rhombohedral LaCuO3 [R-3c], uniaxially strained by +2.4% along [11-20]
functional: MACE-MPA-0 (machine-learned potential)
remark: without LO-TO splitting
highest zone-center phonon: 490 cm-1

rhombohedral Ga5AlSb6 [R3]
functional: MACE-MPA-0 (machine-learned potential)
volume: 29.7 Å³/atom

AuSi2P3 [Imm2]
functional: AM05
remark: doubtful: it includes the strain energy of another functional's geometry
formation energy: -0.16 eV/atom

CuAu-type NbIr
functional: PBEsol+DMFT
largest lasting moment of a d shell in the paramagnet: 0.082 μB
largest instantaneous moment of a d shell: 1.714 μB
mass enhancement of the quasiparticles: 1.074

rhombohedral AgTaCl6 [R-3], ε_biax = +1.5% in the (0001) plane
functional: r2SCAN
volume: 25.7 Å³/atom

monoclinic ZnWO4 [P2/c]
functional: r2SCAN
lowest optical phonon at the zone centre (negative if imaginary): 87.19 cm⁻¹
mean electronic relative permittivity: 4.898
long-wavelength refractive index (mean over directions): 2.213
expt.: refractive index = 2.2

trigonal Zr2SnS2Se4 [P3m1], uniaxially strained by +2.4% along [11-20]
functional: LDA
volume: 23.4 Å³/atom

tetragonal Ba3In2Zn [P4/mmm]
functional: PET-OMAD-S (machine-learned potential)
bulk modulus: 25 GPa

cubic TaNbVW [F-43m]
functional: MACE-MPA-0 (machine-learned potential)
formation energy: 0.02 eV/atom

orthorhombic Mg3Sc6Hf2Ti [Cmmm]
functional: PBEsol
remark: doubtful: it relaxed to a cell whose proportions differ from the given one's by over 8%
longitudinal speed of sound in a polycrystal: 4.790 km/s
transverse speed of sound in a polycrystal: 2.703 km/s
elastic Debye temperature: 318.7 K

Cu2ZnSnS2Se2 [C2]
functional: mBJ
calculated band gap: 0.39 eV

orthorhombic InAl2N3 [Cmc2_1]
functional: r2SCAN
volume: 11.9 Å³/atom

HfAl2Si [I-4m2]
functional: TPSS
volume: 16.1 Å³/atom

cubic MnCu2Ga [Fm-3m]
functional: WC
density of states within about 0.2 eV of the Fermi level: 0.335 states/eV per atom
mean Fermi velocity: 7.469 10⁵ m/s
spin polarisation near the Fermi level: 0.30 %
largest spin moment on one atom: 3.430 μB

rock salt MgSe
functional: GW (G₀W₀@LDA)
calculated smallest direct gap: 3.548 eV
expt.: MgSe (zinc blende, F-43m): band gap = 4.05 eV (300 K)

monoclinic PtNiTe4 [P2/m]
functional: vdW-DF3-opt1
volume: 23.5 Å³/atom

tetragonal TaAu2Cu [P4mm]
functional: LDA
density of states within about 0.2 eV of the Fermi level: 0.591 states/eV per atom

VGaFe2 [P4/mmm]
functional: SevenNet-l3i5 (machine-learned potential)
bulk modulus: 191 GPa

monoclinic Rb4HCl2Br [P2/m]
functional: rev-vdW-DF2
remark: without LO-TO splitting
highest zone-center phonon: 458 cm-1

Ga4Al2P3As3 [P-4m2]
functional: PBEsol
transverse speed of sound in a polycrystal: 3.307 km/s
elastic Debye temperature: 393.6 K

orthorhombic WMo [Cmmm]
functional: RPA@r²SCAN
formation energy: -0.01 eV/atom

CsNaMg2AsP [Imm2]
functional: PET-MAD-S 1.6 (machine-learned potential)
formation energy: -0.76 eV/atom

CdMg3S2Te2 [Pm], -0.75% biaxial strain in the (001) plane
functional: r2SCAN
remark: without LO-TO splitting
highest zone-center phonon: 351 cm-1

orthorhombic Cd2HgS2Te [Imm2], ε_biax = +1.5% in the (010) plane
functional: r2SCAN
energy relative to the unstrained cell: 3.225 meV/atom
mean in-plane stress, positive in tension: 1.208 GPa